| crystal | space group | theory | remark | highest spin magnetic moment among all atomic sites [μB] |
|---|---|---|---|---|
| TiNbF6 | Fm-3m | PBEsol+SOC | doubtful: a missing or small moment may come from starting with too little spin, or none | 0.374 |